Simulation summary

the gas-phase oxidative addition MoCp(CO)(NO) + HCl → MoHCpCl(CO)(NO) was studied in ωB97M-V//ωB97X-D3(BJ) (ωB97X-V for some structures) (remark: this method missed its lab check on activation energies), where its activation enthalpy at 298 K (from separated reactants, singlet path) equals -62.1 kJ/mol.
Interstitial H in alpha-Al2O3 in R-3c (charge +1, atom: O with 1 H at 1.00 Å and 4 Al at 1.93 to 2.19 Å, 1.0 Å from the defect) was studied in r²SCAN ΔSCF (remark: such values missed their lab check; r2SCAN's shift here is over 25% off that measured for like bonds), where its core-level O 1s binding-energy shift (relative to the perfect crystal) equals 2.53 eV, its initial-state part of the O 1s shift (relative to the perfect crystal) equals 2.40 eV and its final-state (screening) part of the O 1s shift (relative to the perfect crystal) equals 0.13 eV.
Within r²SCAN+rVV10, wurtzite-type GaN with scandium on 33.3% of the cation sites, segregated to every second (0001) plane (lowest unconstrained ferroelectric switching pathway identified for 48 f.u., Ga<sub>32</sub>Sc<sub>16</sub>N<sub>48</sub> supercell, zero external stress) (remark: not checked against measurements) is found to have a switching barrier of 88.0 meV per formula unit.
Within DFT-r2SCAN, a Zn atom (bonded to 4 O; 3.05 Å from the defect) at interstitial H (charge -1; as H on metal; nearest metals Ga at 1.6 Å, Ga at 2.4 Å, Zn at 2.5 Å, Zn at 3.0 Å and In at 3.5 Å) in amorphous In-Ga-Zn oxide (In:Ga:Zn = 2:2:1) (remark: such values missed their lab check; a learned potential made the glass; usually not the lowest form at this charge; includes a lasting rearrangement of the glass) is found to have a quadrupole coupling C_Q of ⁶⁷Zn of 13.4 MHz and a field-gradient asymmetry η of 0.81.
Within B2GP-PLYP-D3(BJ)//ωB97X-D3(BJ), gaseous SiHFClI (name: chlorofluoroiodosilane) (remark: not checked against measurements) is found to have an adiabatic electron affinity of 0.74 eV and an anion vertical detachment energy of 2.54 eV.
Within LAK ΔSCF on r²SCAN geometries, an In atom (with a share of the trapped electrons; neighbours O at 2.05, 2.19, 2.25 and 2.27 Å; nearest metal Zn at 2.93 Å; 1.76 Å from the defect) at an O vacancy (charge 0; the missing O was bonded to 2 In and 1 Zn; nearest metals Zn at 1.7 Å, In at 1.8 Å, In at 2.3 Å, Ga at 3.2 Å and Ga at 3.2 Å) in amorphous InGaZnO4 (cooled at 270 K/ps) (remark: not checked against measurements; a learned potential made the glass) is found to have a core-level In 3d binding-energy shift (relative to its element's mean in the defect-free film) of -0.79 eV.
an isolated pair of neutral Cr and Tc atoms (lowest electronic state found, relative to the separate atoms) was studied in scalar-relativistic MP2 (remark: not checked against measurements), where its interaction energy (0.7 Å apart) equals 524.7 eV, its interaction energy (0.8 Å apart) equals 288.6 eV, its interaction energy (0.9 Å apart) equals 162.5 eV, its interaction energy (1 Å apart) equals 91.99 eV and its interaction energy (1.1 Å apart) equals 50.36 eV.
Within LAK on r²SCAN geometries, an O atom (bonded to 2 In and 1 Ga; 2.72 Å from the defect) at an O vacancy (charge 0; the missing O was bonded to 2 In and 1 Ga; nearest metals Ga at 1.5 Å, In at 1.7 Å, In at 2.7 Å, Ga at 3.1 Å and Ga at 3.2 Å) in amorphous ternary oxide containing indium and gallium in a mole ratio of 1 to 1 (remark: such values missed their lab check; a learned potential made the glass; the sign means little, as η is near 1) is found to have a quadrupole coupling C_Q of ¹⁷O of -4.75 MHz.
AlN in the NaCl (B1) structure containing 33.3% scandium on the metal sites (relaxed lattice parameters and positions (zero stress), one Al<sub>32</sub>Sc<sub>16</sub>N<sub>48</sub> SQS, no configurational averaging) was studied in r²SCAN+rVV10 (remark: this method missed its lab check), where its energy relative to the wurtzite phase equals 101.9 meV per formula unit.
Within harmonic transition-state theory on r²SCAN+rVV10//rev-vdW-DF2, the reaction BHBr* → BBr* + H* on W(110) (remark: the same calculation in rev-vdW-DF2 missed its lab check on barriers) is found to have a log10 of the forward rate constant in s⁻¹ (200 °C) of 10.5, a log10 of the forward rate constant in s⁻¹ (300 °C) of 10.9, a log10 of the forward rate constant in s⁻¹ (400 °C) of 11.2 and a log10 of the backward rate constant in s⁻¹ (300 °C, per site at unit coverages) of 9.0.
Bi on the Zn site in wurtzite zinc oxide in P6<sub>3</sub>mc, #186 was studied in DD-RSH-CAM + a hydrogenic model with r²SCAN's band mass (remark: spin-orbit coupling matters here, and is left out; the host's gap may be too wide), where its transition level above valence band (+1/0) equals 3.91 eV and its transition level below conduction band (+1/0) equals 0.03 eV.
a bilayer of MoSSe (S-Mo-Se from the bottom) on MoSSe (Se-Mo-S from the bottom) in AbA BaB stacking (site letters run upward through the stack, cations lowercase and anions uppercase) was studied in optB86b-vdW (remark: not checked against measurements; sensitive to the choice of valence shells), where its interlayer spacing between the facing atomic planes equals 3.039 Å.
Within r²SCAN + a Boltzmann size-effect model, L12 Pd<sub>3</sub>Sc in Pm-3m, #221 ((110)-oriented single crystal, current in the (110) plane at 90° to [001], completely diffuse boundary scattering at the surfaces) (remark: not checked against measurements; its bulk resistivity comes from a calculation that missed its lab check) is found to have a thin-film resistivity at 295 K (5 nm thick) of 31.5 μΩ cm, a thin-film resistivity at 295 K (10 nm thick) of 22.7 μΩ cm and a thin-film resistivity at 295 K (20 nm thick) of 17.3 μΩ cm.
An O atom (bonded to 2 Ga and 1 Zn; 2.93 Å from the defect) at an O vacancy (charge 0; the missing O was bonded to 2 Ga and 1 Zn; nearest metals Ga at 1.5 Å, Ga at 1.8 Å, Zn at 2.7 Å, Ga at 3.4 Å and Zn at 3.5 Å) in amorphous In-Ga-Zn oxide (In:Ga:Zn = 1:3:2) was studied in HSE06 on r²SCAN geometries (remark: such values missed their lab check; a learned potential made the glass), where its quadrupole coupling C_Q of ¹⁷O equals 6.16 MHz.
Within RPBE//rev-vdW-DF2, dissociation of adsorbed CCCC into 2 adsorbed C2 on Rh(211) is found to have an activation barrier from the adsorbed reactant of 0.75 eV.
Within a collision-limit estimate on PBE0-D3(BJ), the gas-phase reaction Hf(MeCp)I3 → Hf(MeCp)I2 + I (remark: not checked against measurements) is found to have a log10 of an upper bound on the high-pressure rate constant in s⁻¹ (200 °C) of -19.8, a log10 of an upper bound on the high-pressure rate constant in s⁻¹ (300 °C) of -13.3 and a log10 of an upper bound on the high-pressure rate constant in s⁻¹ (400 °C) of -8.8.
sphalerite-type Zn<sub>0.67</sub>Mg<sub>0.33</sub>O with Y occupying 8.33% of the cation sublattice and compensating vacancies occupying 4.17% of it (relaxed lattice parameters and positions (zero stress), one Zn<sub>26</sub>Mg<sub>16</sub>Y<sub>4</sub>O<sub>48</sub> SQS, no configurational averaging) was studied in r²SCAN+rVV10, where its volume per cation site equals 23.91 Å³.
Within DFT-r2SCAN, a vacant O site in bixbyite indium oxide (most stable configuration of each charge state) (remark: one charge would lose its carrier to a band; not checked against measurements) is found to have a transition level above valence band (+2/+1) of 1.69 eV, a pressure coefficient of the transition level's height above the valence band (+2/+1) of 2 meV/GPa and a pressure coefficient of the transition level's depth below the conduction band (+2/+1) of 32 meV/GPa.
Within r²SCAN ΔSCF on r²SCAN+rVV10 geometries, a C atom (in CO; bonded to O, and to Ir of the surface; one of 2 alike) of the adsorbed product of the step W(CO)5* → W(CO)4* + CO* (earlier: W(CO)6 dissociates at its bond to CO) on bare Ir(111) (coverage 0.98 per nm²) (remark: its lab check passed, but had no case like this; the product may have lower forms) is found to have a core-level C 1s binding energy (from the Fermi level, calibrated to one measured line) of 286.14 eV.
Within ωB97M-V//ωB97X-D3(BJ), the gas-phase reaction Ru(tmm)(CO)2 + Si(OH)(NH2)3 → RuH(OSi(NH2)3)(tmm)(CO)2 (second reactant: a molecular model of a silanol on nitride; surface modeled: silicon nitride; tmm: trimethylenemethane) is found to have a Eckart tunneling factor at the highest transition state (100 °C, singlet path) of 1, a Eckart tunneling factor at the highest transition state (200 °C, singlet path) of 1, a Eckart tunneling factor at the highest transition state (300 °C, singlet path) of 1 and a Eckart tunneling factor at the highest transition state (400 °C, singlet path) of 1.
O<sub>2</sub> on rutile-phase SnO<sub>2</sub>(110) bearing 4.7 singly coordinated OH and 4.7 bridging OH per nm² (adsorbed as the whole molecule, 0.78 per square nanometre) was studied in r²SCAN+rVV10, where its net Bader charge on the adsorbate equals -0.01 e, its vacuum level shift on adsorption equals -0.01 eV and its magnitude of the adsorbate's Hirshfeld spin moment equals 1.98 μB.
gaseous TiCpF⁻ (quartet, anion of: (cyclopentadienyl)fluorotitanium) was studied in ωB97X-D3(BJ) (remark: a ground state's spin is unsure), where its Ti-C distance (center to ligand) equals 2.377 Å, its Ti-F distance equals 1.898 Å and its Cp-Ti-F angle equals 179 degrees.
Within PBEsol + Kubo-Greenwood, randomly placed Al atoms on Mo sites in Mo in Im-3m (3.0 per 100 lattice sites, atoms at rest, averaged over directions) (remark: not checked against measurements) is found to have a residual resistivity of 17.5 μΩ cm and a residual resistivity per defect concentration of 5.8 μΩ cm per % of sites.
Ni grown pseudomorphically on the clean (100) surface of cubic TaN was studied in DFT-PBEsol (remark: the same calculation in r2SCAN+rVV10 missed its lab check on wetting; depends on the slab's thickness, as the crystal is unstable; a layer relaxed to another structure in this method; includes a change of the substrate itself; a soft, vacancy-free slab, unlike the real crystal; the slab's layers can slide, which moves energies by 0.2 eV), where its energy per atom to add monolayer 2 from the unstrained bulk metal equals -0.03 eV.